Computed values

Q: What does MS-B86bl give for a film, in (111) orientation, of Ru3V (about 9 Å thick, with Ir for the outermost Ru)?
A: The workfunction is 4.98 eV.

Q: What does GGA-PBEsol give for a (10-10) slab of AgYSe2 (space group P-3m1, #164) (13.9 Å film)?
A: The surface energy is 0.62 J/m^2.

Q: What does r2SCAN+D3(BJ) give for a free-standing 2D crystal of SnVHfS6 (space group Cm, #8) (1 layer)?
A: The E_vac − E_VBM is 6.44 eV.

Task: estimate the PET-OMAD-S (machine-learned potential) result for the neutral Ga vacancy (3-fold site) in Ga3Cu2Zr2 (space group P21/m, #11) (28-atom cell, from the pure elements).
Answer: energy of formation 1.94 eV

Q: What does GGA-PBEsol give for a (1 0 0) slab of AgCa2 (space group I4/mmm, #139) (5.5 Å film) (remark: doubtful)?
A: The electronic DOS in a window of about ±0.2 eV centered on the Fermi energy is 0.917 states/eV per atom.

Q: What does r²SCAN give for Rb4HCl2Br (space group P2/m, #10)?
A: The unit-cell parameter a is 8.089 Å, the b-axis length is 4.674 Å and the c-axis lattice parameter is 8.107 Å.

Q: What does GGA-PBEsol give for Ti3IrO (space group I4/mcm)?
A: The electronic DOS in a window of about ±0.4 eV centered on the Fermi energy is 0.794 states/eV per atom.

Task: estimate the BEEF-vdW result for Hf incorporated on the Mn sublattice in Al4Co2Mn (space group R-3m, #166) (1 in 6) (remark: doubtful: it includes the strain energy of another functional's geometry).
Answer: substitutional energy 0.64 eV

Q: What does LDA give for a (11-20) slab of RbGeVCl6 (space group P312, #149) (13.0 Å film)?
A: The electron affinity is 4.91 eV.

Task: estimate the HSE result for the (11-20) surface of SrNiCuSi (space group P-6m2) (6.1 Å film).
Answer: computed band gap 0.00 eV

Q: What does mBEEF give for a (1 1 0) slab of AgPd2Sb (space group Fm-3m, #225) (11.4 Å film)?
A: The workfunction is 4.70 eV.

Q: What does MS-B86bl give for Hf incorporated on the Nb sublattice in NbSc2Si2 (space group P4/mbm, #127) (1 in 6)?
A: The electronic DOS in a window of about ±0.4 eV centered on the Fermi energy is 0.798 states/eV per atom.